DFT results

Crystal, Symmetry, Theory, Bulk elastic modulus [GPa]
LaNiGa, "P4/nmm, No. 129", DFT (PBEsol), 63
Na2YRu4P4, "I4/mmm, No. 139", DFT (r2SCAN), 96
ordered Cd0.75Zn0.25O, "Pmn21, No. 31", r²SCAN+rVV10, 120
V2WMo2O12, P21/c, r²SCAN+rVV10, 21
LiSc6RuI12, "R-3, No. 148", r²SCAN+rVV10, 23
copper zinc silicon sulfide, "P21/m, No. 11", r²SCAN+rVV10, 52
In2GaN3, "Cm, No. 8", DFT (r2SCAN), 157
Mg6TaSb2N9, C2/m, DFT (r2SCAN), 176
Tl2OsO5, "P21/c, No. 14", DFT (r2SCAN), 23
Y3ScS6, "Ia-3, No. 206", DFT (r2SCAN), 70
Ti21N23, "P4/mmm, No. 123", DFT (PBEsol), 275
Al2Te2S, "Cc, No. 9", r²SCAN+rVV10, 29
CaCu2O4, "Fmmm, No. 69", DFT (r2SCAN), 89
ordered ZnIn0.5Al1.5Se4, "P1, No. 1", r²SCAN+rVV10, 42
ordered Ba0.5Sr0.5SiN2, "Cmc21, No. 36", r²SCAN+rVV10, 112
Ge15As8Te4, "Pm-3n, No. 223", r²SCAN+rVV10, 72
Ba3MgAu5, "Pmmn, No. 59", DFT (r2SCAN), 46
Ir3Au2B2, "P63/mmc, No. 194", DFT (r2SCAN), 228
ordered Hg0.5Cd0.5Te0.75Se0.25, "Pmm2, No. 25", r²SCAN+rVV10, 45
antiferroelectric lead magnesium tungstate, -, r²SCAN+rVV10, 108
CaGd2Al4SiO12, I41/acd, DFT (r2SCAN), 176
CrB-type YSi, Cmcm, DFT (PBEsol), 96
half-Heusler MgNiSb, "F-43m, No. 216", r²SCAN+rVV10, 96
ZnGa6Ge2S14, C2, DFT (r2SCAN), 43
TlSi9, "R-3m, No. 166", r²SCAN+rVV10, 85
HfCu2Si2, "P4/nmm, No. 129", DFT (r2SCAN), 145
SiAsSe, "C2, No. 5", r²SCAN+rVV10, 28
Ba3Ga2O6, "I4/mmm, No. 139", DFT (r2SCAN), 107
Sc6Al4B9, "P-3m1, No. 164", DFT (r2SCAN), 128
Ca4P2O, I4/mmm, r²SCAN+rVV10, 68
Cs8PdI6, "I4/mmm, No. 139", r²SCAN+rVV10, 13
molybdenum trioxide, "R3c, No. 161", r²SCAN+U, 38